Calculated properties

DFT-r2SCAN gives a neutral Ti vacancy (VTi) (site 1 of 5) in In3PtTi12 (P4/mmm) (32-atom supercell, referenced to the pure elements) a formation energy of 1.1 eV.
r2SCAN+D3(BJ) predicts that a neutral Ga-on-Al antisite (site 2 of 3) in ScGa4Al3N8 (Cm) (32-atom cell, from the pure elements) has a formation energy of 1.9 eV.
DFT-PBEsol predicts that a neutral Zn vacancy (VZn) (9-fold site) in Zn3ScMg (P21/m) (40-atom supercell, referenced to the pure elements) has a formation energy of 1.1 eV.
DFT-PBEsol predicts that a neutral interstitial H atom (H_i) in Ru2MnAs (P4/mmm) (32-atom supercell, referenced to the pure elements) has a formation energy of 0.5 eV.
DFT-HSE06 gives a neutral interstitial C atom (C_i) in InNb12Sb3 (Pmmm) (32-atom supercell, referenced to the pure elements) (remark: doubtful: it includes the strain energy of another functional's geometry) a formation energy of 1.4 eV.
r2SCAN+D3(BJ) predicts that the neutral Te self-interstitial (Te_i) in Cd5Se4Te (I-4) (30-atom supercell, referenced to the pure elements) has a formation energy of 2.0 eV.
DFT-r2SCAN gives a neutral Cu antisite on the Ag site (CuAg) (next to 8 Ag and 4 Cu) in CuAg4 (I4/mmm) (25-atom supercell, Cu-rich conditions) a formation energy of 0.3 eV.
PET-MAD-S 1.6 (machine-learned potential) predicts that the neutral Ba self-interstitial (Ba_i) in Ba4SbS2 (P21/m) (28-atom supercell, referenced to the pure elements) has a formation energy of 2.5 eV.
DFT-HSE06 gives a neutral In vacancy (VIn) (6-fold site) in In7Mg2Ba3 (C2/m) (36-atom supercell, referenced to the pure elements) (remark: doubtful: it includes the strain energy of another functional's geometry) a formation energy of 1.3 eV.
DFT-r2SCAN predicts that a neutral Co antisite on the Sc site (CoSc) in CoIrHfSc (F-43m) (32-atom supercell, referenced to the pure elements) has a formation energy of 2.0 eV.
DFT-PBEsol predicts that a neutral Mg vacancy (next to 8 Mg and 4 Sc) in Mg5Sc4 (I4/mmm) (27-atom cell, Sc-rich) has a formation energy of 1.0 eV.
DFT (LDA) predicts that a neutral P-on-Bi antisite in Ti2PBi (P63/mmc) (32-atom cell, from the pure elements) (remark: doubtful: it includes the strain energy of another functional's geometry) has a formation energy of -0.5 eV.
optB88-vdW predicts that a neutral Nb antisite on the As site (NbAs) in Nb2TiAs (P1) (32-atom supercell, referenced to the pure elements) (remark: doubtful: it includes the strain energy of another functional's geometry) has a formation energy of 3.2 eV.
r2SCAN+SOC predicts that a neutral Y vacancy (VY) (16-fold site) in RhY3Si3 (P-1) (28-atom supercell, referenced to the pure elements) (remark: doubtful: it includes the strain energy of another functional's geometry) has a formation energy of 3.8 eV.
DFT-r2SCAN predicts that a neutral Y vacancy (VY) in YB2C2 (P4/mbm) (40-atom supercell, referenced to the pure elements) has a formation energy of 3.2 eV.
DFT-r2SCAN predicts that the neutral Sb self-interstitial (Sb_i) in Pd4Zr3Sb4 (I-42m) (33-atom supercell, referenced to the pure elements) has a formation energy of 2.4 eV.